Calculated properties

1. CoCuAl (F-43m): PBEsol (remark: doubtful) magnetic moment 0.20 μB/atom
2. La2LuFeO6 (P4/mmm), at 5 GPa: rVV10 magnetic moment 0.22 μB/atom
3. TiVO4 (I-4m2), -2.4% uniaxial strain along [001]: PBE magnetic moment 0.16 μB/atom
4. Mn₂GaB (Pmn2₁): PBEsol magnetic moment 0.97 μB/atom